{"formula": "a 5-atom Cu cluster on monolayer 1T-SnS2", "case": "unreacted with the surface", "xc": "DFT-PBEsol", "remark": "the same calculation in r2SCAN+rVV10 missed its lab check; rests on an intact structure that is metastable against reacting with the surface; the flat form may be barely stable, or a saddle; the flat form isn't level", "energy of the heaped or upright form less the flat-lying form [eV]": -0.42}
{"formula": "Pd_4 cluster on the clean Ti-terminated TiN(111) surface", "case": "before reaction with the surface", "xc": "RPBE", "remark": "the same calculation in r2SCAN+rVV10 missed its lab check; a larger cell may hold a lower, longer shape; the program warned about an electronic state; the slab's magnetism may be an artefact", "energy of the heaped or upright form less the flat-lying form [eV]": 2.24}
{"formula": "a 4-atom Bi cluster on Ru(0001)", "case": "unreacted with the surface", "xc": "DFT-PBEsol", "remark": "the same calculation in r2SCAN+rVV10 missed its lab check; a larger cell may hold a lower, longer shape", "energy of the heaped or upright form less the flat-lying form [eV]": 3.40}
{"formula": "antimony cluster (n = 4) on a bare monoclinic-phase HfO2(-111) substrate", "case": "before reaction with the surface", "xc": "HSE06+D3(BJ)//r2SCAN+rVV10", "remark": "the same calculation in r2SCAN+rVV10 missed its lab check; the flat form isn't level", "energy of the heaped or upright form less the flat-lying form [eV]": -0.25}
{"formula": "rhodium cluster (2 atoms) on α-phase Al2O3(0001) (fluorinated, 15.3 μ-F per nm²)", "case": "before reaction with the surface", "xc": "r2SCAN+rVV10", "remark": "this method missed its lab check; the flat form isn't level", "energy of the heaped or upright form less the flat-lying form [eV]": -0.06}
{"formula": "graphene with an adsorbed Ag_4 cluster", "case": "before reaction with the surface", "xc": "r2SCAN+rVV10", "remark": "this method missed its lab check; the flat form may be barely stable, or a saddle", "energy of the heaped or upright form less the flat-lying form [eV]": -0.09}
{"formula": "a 2-atom Ir cluster on Ag(111)", "case": "unreacted with the surface", "xc": "DFT-PBEsol", "remark": "the same calculation in r2SCAN+rVV10 missed its lab check", "energy of the heaped or upright form less the flat-lying form [eV]": 1.69}
{"formula": "monolayer MoS2 with an adsorbed Ni_5 cluster", "case": "before reaction with the surface", "xc": "DFT-PBEsol", "remark": "the same calculation in r2SCAN+rVV10 missed its lab check", "energy of the heaped or upright form less the flat-lying form [eV]": 0.84}
{"formula": "a 5-atom Cu cluster on bare Si(100), with buckled dimers (p(2×2))", "case": "unreacted with the surface", "xc": "DFT-PBEsol", "remark": "the same calculation in r2SCAN+rVV10 missed its lab check; an atom lies within the surface; rests on an intact structure that is metastable against reacting with the surface", "energy of the heaped or upright form less the flat-lying form [eV]": 0.18}
{"formula": "Ti(0001)-supported Au5 cluster", "case": "before reaction with the surface", "xc": "r2SCAN+rVV10", "remark": "this method missed its lab check; the slab's magnetism may be an artefact", "energy of the heaped or upright form less the flat-lying form [eV]": 1.25}
{"formula": "W_3 cluster on α-cristobalite SiO2(101) (4.9 NH2/nm²)", "case": "before reaction with the surface", "xc": "r2SCAN+rVV10", "remark": "this method missed its lab check; may include a change of the surface itself; rests on an intact structure that is metastable against reacting with the surface; the surface is metastable, as it has a lower form", "energy of the heaped or upright form less the flat-lying form [eV]": -0.34}
{"formula": "a 4-atom Ir cluster on Co(0001)", "case": "unreacted with the surface", "xc": "RPBE", "remark": "the same calculation in r2SCAN+rVV10 missed its lab check; a larger cell may hold a lower, longer shape; rests on an intact structure that is metastable against reacting with the surface", "energy of the heaped or upright form less the flat-lying form [eV]": 1.30}